First-principles data

formula & system & functional & remark & result \\
\hline
bare W(110) & (cyclopentadienyl)tris(dimethylamido)hafnium adsorbed on a full inhibitor layer of (dimethylamino)dimethyl(octyl)silane (bound by SiMe2(nOct)(NMe2) → SiC11H26N* + CH3*; 1.3 per nm²), less one molecule per cell,, 1.48 nm² cell & rev-vdW-DF2//r2SCAN+rVV10 & not checked against measurements; the inhibitors move aside, over an unknown barrier & adsorption energy of the intact molecule, negative when bound -1.80 eV \\
amorphous SiO$_{2}$ film surface with an areal OH density of 4.1/nm² & reaction C4H7O2* + H2O → nPrCOOH + OH* at a full inhibitor layer of butanoic acid (bound by nPrCOOH + OH* → C4H7O2* + H2O; 3.4 per nm²), cell footprint 1.45 nm², gas pressure set to 10 Pa & transition-state theory on ωB97M-V//r2SCAN+rVV10 & r2SCAN+rVV10 missed its lab check on layers' densities and losses; a higher saddle may lie on the way; one patch of a glass that a learned potential made; the loss may only thin the layer; the slab has a lower form & lg(r$_{net}$ / s⁻¹) per site, competing pathways excluded, T = 150 °C -5.6; lg(r$_{net}$ / s⁻¹) per site, competing pathways excluded, T = 250 °C -4.5; lg(r$_{net}$ / s⁻¹) per site, competing pathways excluded, T = 350 °C -3.7; lg(r$_{net}$ / s⁻¹) per site, competing pathways excluded, T = 450 °C -3.1 \\
(001)-oriented monoclinic HfO$_{2}$ with an aminated surface of 3.8 NH$_{2}$ bridges and 3.8 OH bridges per nm² & MoF6 adsorbed, 1.06 nm² supercell & r2SCAN+rVV10 & includes a surface proton's move; the slab has a lower form & shortest distance from the molecule's Mo to the surface's O 1.85 Å; shortest distance from the molecule's F to the surface's Hf 2.15 Å; shortest distance from the molecule's F to the surface's H 1.75 Å; largest Mo-F bond stretch on adsorption 16 %; net Bader charge of the adsorbed molecule -0.57 e \\
bare Cu(111) & tricarbonyl(trimethylenemethane)ruthenium adsorbed on a full inhibitor layer of thiophene (bound by thiophene → C4H3S* + ½ H2; 4.7 per nm²), less one molecule per cell,, 1.48 nm² cell, gas at 10 Pa & transition-state theory on rev-vdW-DF2//r2SCAN+rVV10 & not checked against measurements; the inhibitors move aside, over an unknown barrier; with estimated vibrations & log10 of the equilibrium fractional coverage of the molecular (non-dissociated) precursor state at 250 °C, ignoring its reactions -9.0 \\
clean Ru(0001) & reaction [C2H2O2]H* + RuO4 → [C2H2O2]ORuO2(OH)* at a full inhibitor layer of acetic acid (bound by AcOH → C2H3O2* + ½ H2; 7.6 per nm²), cell footprint 1.57 nm², gas pressure set to 10 Pa & transition-state theory on r2SCAN+rVV10 & not checked against measurements; each molecule is taken to wait as the bound ion; from a constrained structure, not a true saddle; with estimated vibrations & common logarithm of the rate coefficient for the reverse process (per second) at 250 °C -0.4 \\
bare TiN(100) surface & H2 adsorbed on a full inhibitor layer of CF3COOH (bound by CF3COOH → C2O2F3* + ½ H2; 5.6 per nm²), 1.78 nm² supercell & transition-state theory on optB88-vdW//r2SCAN+rVV10 & r2SCAN+rVV10 missed its lab check on layers' densities and losses & log10 of the first-order rate constant for molecular desorption in s⁻¹ at 150 °C 11.4; log10 of the first-order rate constant for molecular desorption in s⁻¹ at 250 °C 11.4; log10 of the first-order rate constant for molecular desorption in s⁻¹ at 350 °C 11.3; log10 of the first-order rate constant for molecular desorption in s⁻¹ at 450 °C 11.3 \\
bare Rh(111) vs. amorphous Si$_{3}$N$_{4}$, NH$_{2}$ and NH densities 4.3 and 4.3 nm⁻² & initial uptake of MoF6 with no inhibitor, precursor pressure at the surface 10 Pa & transition-state theory on optB88-vdW//r2SCAN+rVV10 (no better than guessing on published processes) & r2SCAN+rVV10 missed its lab check on sticking probabilities; first steps on ideal surfaces, not a film's selectivity; one patch of a glass that a learned potential made; the limits are for a further step that takes 1 s or no time; the slab has a lower form; this approach missed its lab check on selectivity & minimum log10 ratio of the uptake rate on Rh(111) to that on Si$_{3}$N$_{4}$ at 250 °C -9.5; minimum log10 ratio of the uptake rate on Rh(111) to that on Si$_{3}$N$_{4}$ at 400 °C -9.6; minimum log10 ratio of the uptake rate on Rh(111) to that on Si$_{3}$N$_{4}$ at 550 °C -10.8; upper limit of the common logarithm of the uptake rate on Rh(111) divided by that on Si$_{3}$N$_{4}$, 250 °C 0.5; upper limit of the common logarithm of the uptake rate on Rh(111) divided by that on Si$_{3}$N$_{4}$, 400 °C 1.6; upper limit of the common logarithm of the uptake rate on Rh(111) divided by that on Si$_{3}$N$_{4}$, 550 °C 1.8 \\